Calculated properties

* BeLi2SiTe4 (I-4, No. 82): HSE06 hybrid DFT calculated direct band gap 2.61 eV, calculated E_gap with SO coupling 1.93 eV, calculated minimum vertical band gap in the presence of SOC 2.39 eV
* Ag3CsSe2 (P-3m1, No. 164): HSE06 hybrid DFT calculated direct band gap 3.05 eV, calculated E_gap with SO coupling 2.56 eV
* Ba3Tc2O9 (R-3m): HSE06 hybrid DFT calculated direct band gap 0.64 eV
* HfZrO4 (I41/a): HSE06 hybrid DFT calculated direct band gap 6.03 eV, calculated E_gap with SO coupling 5.98 eV, calculated minimum vertical band gap in the presence of SOC 6.03 eV
* In2Ba3As4 (C2/m, No. 12): HSE06 hybrid DFT calculated direct band gap 0.76 eV, calculated E_gap with SO coupling 0.48 eV
* Al2TeS4 (I4/m): HSE06 hybrid DFT calculated direct band gap 2.93 eV, calculated E_gap with SO coupling 2.51 eV, calculated minimum vertical band gap in the presence of SOC 2.81 eV
* Cs5HAt4 (I4, No. 79): r²SCAN+rVV10 calculated direct band gap 3.24 eV, calculated E_gap with SO coupling 3.05 eV, calculated minimum vertical band gap in the presence of SOC 3.19 eV
* tribarium tungstate (Ba3WO6) (P1, No. 1): HSE06 hybrid DFT calculated direct band gap 4.36 eV, calculated E_gap with SO coupling 4.33 eV, calculated minimum vertical band gap in the presence of SOC 4.33 eV
* ScAcSrO4 (I4mm, No. 107): r2SCAN meta-GGA calculated direct band gap 3.96 eV, calculated E_gap with SO coupling 3.88 eV
* TbPbKCl6 (P-31c, No. 163): HSE06 hybrid DFT (remark: 4f levels left out) calculated direct band gap 5.71 eV
* Ca2PbZrO6 (R3): HSE06 hybrid DFT calculated direct band gap 4.15 eV, calculated E_gap with SO coupling 4.01 eV, calculated minimum vertical band gap in the presence of SOC 4.17 eV
* WCrZn2O6 (P21/c, No. 14): r²SCAN+U calculated direct band gap 1.38 eV, calculated E_gap with SO coupling 1.14 eV